Co7PdNi2 [P3m1] by PBEsol => density of states within about 0.4 eV of the Fermi level 0.975 states/eV per atom, spin polarisation near the Fermi level -59.90 %, largest spin moment on one atom 1.754 μB
EuIn$_4$, thin film exposing the (110) face, approximately 9 Å thick by HSE06 => density of states within about 0.2 eV of the Fermi level 0.378 states/eV per atom, spin polarisation near the Fermi level -2.75 %, largest spin moment on one atom 7.033 μB
Zr3AlCN [P-3m1], Ta substituting for Zr (next to 3 C), 1 in 18 by r²SCAN => substitution energy 0.06 eV
VRu3Te6 [R-3] by AM05 (remark: doubtful: it includes the strain energy of another functional's geometry) => energy of formation -0.22 eV per atom
LiO$_7$P$_2$Ti [P2$_1$], neutral vacant Ti site, 44-atom simulation cell, with respect to the elemental phases by PBEsol (remark: doubtful: a label or description may not fit the structure that was computed) => defect formation energy 3.15 eV
Cs$_2$HPbSb [P2$_1$/m], Sn incorporated on the Sb sublattice, substitution level 1/8 by LDA (remark: doubtful: the moment doesn't fit the electron count, so bands are partly filled on this k-mesh) => net spin moment of the cell 0.839 μB, largest spin moment on one atom 0.215 μB
(001) Cl$_4$FeK surface [P2$_1$/c], 4.9 Å slab by PBEsol => surface energy 0.05 J/m²
Cu$_9$In$_2$Ti [R$\bar{3}$m] by HSE06 => density of states within about 0.4 eV of the Fermi level 0.374 states/eV per atom